Calculated properties

single W adatom on the Cu(100) surface whose outermost layer is one-quarter Ag
functional: r²SCAN+rVV10
remark: this method missed its lab check on metal adatoms; the added element's arrangement is assumed; one such structure, met by chance
adsorption energy relative to the gas-phase atom after incorporation into or restructuring of the surface: -4.996 eV